Computed values

SnWSe₅ in P1, No. 1 by r²SCAN+rVV10 → ρ 6.60 g/cc, formation energy with respect to competing phases 45 meV atom⁻¹, cohesive energy per atom 4.03 eV/atom, density of states at the Fermi level 0.03 per eV per atom
Cu₂Se₃ in Pnnm, No. 58 by r²SCAN+rVV10 → ρ 6.05 g/cc, formation energy with respect to competing phases 78 meV atom⁻¹, cohesive energy per atom 3.36 eV/atom, density of states at the Fermi level 0.45 per eV per atom
TiRu₂P₃ in P2₁/c, No. 14 by r²SCAN+rVV10 → ρ 6.83 g/cc, formation energy with respect to competing phases 86 meV atom⁻¹, cohesive energy per atom 5.65 eV/atom, density of states at the Fermi level 0.43 per eV per atom
ZrB₂P₂ in P-6m2, No. 187 by r2SCAN → ρ 4.38 g/cc, formation energy with respect to competing phases 570 meV atom⁻¹, cohesive energy per atom 5.29 eV/atom, density of states at the Fermi level 0.14 per eV per atom
phenacite-type Ge₃N₄ by r2SCAN → ρ 5.27 g/cc, cohesive energy per atom 4.56 eV/atom [experiment: Ge3N4 (rhombohedral, R-3): density 5.25 g/cm³ (pycnometry)]
Ga₂TeSe₂ in Cc, No. 9 by r²SCAN+rVV10 → ρ 5.23 g/cc, cohesive energy per atom 3.37 eV/atom
Ba₂MnF₇ in P2₁/c, No. 14 by r²SCAN+U → ρ 4.37 g/cc, formation energy with respect to competing phases 52 meV atom⁻¹
Ni₃CuGe₃Si in Pm, No. 6 by r²SCAN+rVV10 → ρ 7.62 g/cc, formation energy with respect to competing phases 77 meV atom⁻¹, cohesive energy per atom 4.68 eV/atom, density of states at the Fermi level 0.30 per eV per atom
Ca₄AuSb₃ in P2₁2₁2₁, No. 19 by r2SCAN → ρ 5.21 g/cc, formation energy with respect to competing phases 46 meV atom⁻¹, cohesive energy per atom 3.50 eV/atom
InBS3 in Cc by r²SCAN+rVV10 → ρ 3.80 g/cc, formation energy with respect to competing phases 84 meV atom⁻¹, cohesive energy per atom 4.18 eV/atom
tetragonal CsHF₂ by r2SCAN → ρ 3.91 g/cc, formation energy with respect to competing phases -46 meV atom⁻¹, cohesive energy per atom 3.61 eV/atom [experiment: density 3.86 g/cm³ (tetragonal, 298 K)]
Ti₁₅MnC₈ in R3m, No. 160 by r2SCAN → ρ 4.56 g/cc, cohesive energy per atom 6.29 eV/atom, density of states at the Fermi level 0.447 per eV per atom
RuO₂ in Pbcn, No. 60 by r2SCAN → ρ 7.12 g/cc, formation energy with respect to competing phases 49 meV atom⁻¹, cohesive energy per atom 5.14 eV/atom, density of states at the Fermi level 0.21 per eV per atom [experiment: RuO2 (P42/mnm): cohesive energy 5.02 eV per atom (heats of formation); RuO2 (rutile, P42/mnm): density 6.97 g/cm³]
ordered AuGa₁.₅Al₀.₅ in P4/mmm, No. 123 by r2SCAN → ρ 9.37 g/cc, formation energy with respect to competing phases 1 meV atom⁻¹, cohesive energy per atom 3.43 eV/atom, density of states at the Fermi level 0.27 per eV per atom
GdO₂ in C2/m, No. 12 by r2SCAN → ρ 7.79 g/cc, formation energy with respect to competing phases -18 meV atom⁻¹, cohesive energy per atom 6.36 eV/atom
Ag2RhSiSe5 in C2/m by r²SCAN+rVV10 → ρ 6.25 g/cc, formation energy with respect to competing phases 83 meV atom⁻¹, cohesive energy per atom 3.70 eV/atom
Sr3IrO5 in P21 by r2SCAN → ρ 6.57 g/cc, formation energy with respect to competing phases 62 meV atom⁻¹, cohesive energy per atom 5.29 eV/atom
ZrGe₇ in Cmcm, No. 63 by r2SCAN → ρ 5.93 g/cc, formation energy with respect to competing phases 38 meV atom⁻¹, cohesive energy per atom 4.30 eV/atom, density of states at the Fermi level 0.12 per eV per atom
CaFeAl₂ in Cmcm, No. 63 by r2SCAN → ρ 3.19 g/cc, formation energy with respect to competing phases 166 meV atom⁻¹, cohesive energy per atom 3.61 eV/atom, density of states at the Fermi level 0.52 per eV per atom
SrHfSnS5 in Pbam by r2SCAN → ρ 4.61 g/cc, formation energy with respect to competing phases 36 meV atom⁻¹, cohesive energy per atom 4.73 eV/atom
Al₃O₄ in C2/m, No. 12 by r2SCAN → ρ 3.36 g/cc, formation energy with respect to competing phases 54 meV atom⁻¹, cohesive energy per atom 6.26 eV/atom, density of states at the Fermi level 0.03 per eV per atom
KGaSn₇ in P-43m, No. 215 by r²SCAN+rVV10 → ρ 5.32 g/cc, formation energy with respect to competing phases 125 meV atom⁻¹, cohesive energy per atom 3.14 eV/atom, density of states at the Fermi level 0.03 per eV per atom
CuHgO₂ in I4₁/a, No. 88 by r2SCAN → ρ 9.53 g/cc, formation energy with respect to competing phases 45 meV atom⁻¹, cohesive energy per atom 3.05 eV/atom
Ca₃IrO₅ in C2/m, No. 12 by r2SCAN → ρ 5.11 g/cc, formation energy with respect to competing phases 45 meV atom⁻¹, cohesive energy per atom 5.51 eV/atom
Ga3CrTe6 in C2/m by r²SCAN+rVV10 → ρ 5.69 g/cc, formation energy with respect to competing phases 15 meV atom⁻¹, cohesive energy per atom 3.17 eV/atom
Sc₅Ge₂ in Ibam, No. 72 by r2SCAN → ρ 4.22 g/cc, formation energy with respect to competing phases 127 meV atom⁻¹, cohesive energy per atom 4.56 eV/atom, density of states at the Fermi level 0.75 per eV per atom
AgInO(AsO₄) in P-1, No. 2 by r²SCAN+rVV10 → ρ 5.94 g/cc, formation energy with respect to competing phases 63 meV atom⁻¹, cohesive energy per atom 4.13 eV/atom
V₂ZnSn₂ in P3m1, No. 156 by r2SCAN → ρ 6.97 g/cc, formation energy with respect to competing phases 44 meV atom⁻¹, cohesive energy per atom 3.54 eV/atom, density of states at the Fermi level 0.41 per eV per atom
Li₄Pb₃Ni₃Nb₂O₁₆ in P1, No. 1 by r²SCAN+U → ρ 6.21 g/cc, formation energy with respect to competing phases 68 meV atom⁻¹
zinc blende BP in F-43m, No. 216 by r²SCAN+rVV10 → ρ 2.98 g/cc, formation energy with respect to competing phases -305 meV atom⁻¹, cohesive energy per atom 5.42 eV/atom [experiment: density 2.97 g/cm³ (cubic), cohesive energy 5.04 eV per atom (heats of formation)]
Mn₅CP₂ in Cmcm, No. 63 by r²SCAN+rVV10 → ρ 5.62 g/cc, formation energy with respect to competing phases 191 meV atom⁻¹, cohesive energy per atom 4.28 eV/atom, density of states at the Fermi level 0.39 per eV per atom
Bi₂ZnTiO₆ in P2, No. 3 by r²SCAN+D4 → ρ 5.51 g/cc, formation energy with respect to competing phases 220 meV atom⁻¹